crystal	symmetry	case	theory	remark	result
GeBiGaTe4	I-4m2	on the lattice of GeBiSbTe4	DFT (PBE)	-	density of states within about 0.2 eV of the Fermi level 0.664 states/eV per atom
3R-TaSe2	R3m	-	r2SCAN+D3(BJ)	-	density of states within about 0.2 eV of the Fermi level 0.748 states/eV per atom; mean Fermi velocity 2.778 10⁵ m/s
rock-salt titanium mononitride	-	ε = +3% along [001], all other strain components zero	DFT (PBE)	-	density of states within about 0.2 eV of the Fermi level 0.445 states/eV per atom; mean Fermi velocity 6.732 10⁵ m/s; energy relative to the unstrained cell 13.85 meV/atom; uniaxial stress, positive in tension 14.53 GPa
CsCl-type LaAg	Pm$\bar{3}$m	-	DFT-LDA	-	density of states within about 0.2 eV of the Fermi level 1.065 states/eV per atom; mean Fermi velocity 4.751 10⁵ m/s
IrCoAl$_{4}$	Cmmm	under uniaxial strain of +0.75% in the [100] direction	DFT (PBEsol)	-	density of states within about 0.2 eV of the Fermi level 0.422 states/eV per atom; energy relative to the unstrained cell 0.802 meV/atom; uniaxial stress, positive in tension 2.376 GPa
K$_{4}$SnP$_{2}$	R$\bar{3}$m	-	revTPSS	-	density of states within about 0.2 eV of the Fermi level 0.808 states/eV per atom
NbVP$_{2}$	Imm2	under biaxial strain of -4.5% in the (001) plane	DFT (PBEsol)	-	density of states within about 0.2 eV of the Fermi level 0.312 states/eV per atom; mean Fermi velocity 2.751 10⁵ m/s
MgAl$_{2}$CGe	P3m1	under uniaxial strain of +2.4% in the [0001] direction	r2SCAN meta-GGA	-	density of states within about 0.2 eV of the Fermi level 0.150 states/eV per atom; energy relative to the unstrained cell 3.185 meV/atom; uniaxial stress, positive in tension 2.572 GPa
In3NPAs	P3m1	+0.75% uniaxial strain along [0001]	PBE+D3(BJ)	-	density of states within about 0.2 eV of the Fermi level 0.124 states/eV per atom; energy relative to the unstrained cell 0.462 meV/atom; uniaxial stress, positive in tension 0.816 GPa
BaLaTi2O6	Fm-3m	-	r2SCAN meta-GGA	-	density of states within about 0.2 eV of the Fermi level 0.271 states/eV per atom
Cd2AsBr	P-6m2, No. 187	-	DFT (PBEsol)	-	density of states within about 0.2 eV of the Fermi level 0.276 states/eV per atom; mean Fermi velocity 4.588 10⁵ m/s
TlIn$_{3}$SbBi$_{3}$	Amm2	under biaxial strain of -1.5% in the (001) plane	r2SCAN meta-GGA	doubtful	density of states within about 0.2 eV of the Fermi level 0.288 states/eV per atom